trigonal Ag3Co(CN)6 (P-31m) by r²SCAN shifted to the HSE06 gap -> ordinary index n_o at 589 nm (E ⊥ c) 1.79, refractive index at 589 nm for light polarized along c 1.90
tetragonal GaV2O6 (P4_2nm) by r²SCAN+U shifted to the HSE06 gap -> ordinary index n_o at 589 nm (E ⊥ c) 2.97, refractive index at 589 nm for light polarized along c 2.87
monoclinic NaPb2IO6 (P2_1/c) by r²SCAN shifted to the HSE06 gap -> refractive index (589 nm, nearly ⊥ bc plane) 2.15, n(589 nm) at 7° from c 2.16, RI at 589 nm (along b) 2.18
monoclinic Sm(IO3)3 (P2_1/c) by r²SCAN shifted to the HSE06 gap -> RI at 589 nm (along b) 1.95, n(589 nm) at 39° from c 2.00, refractive index at 589 nm for light polarized at 49° to a 2.05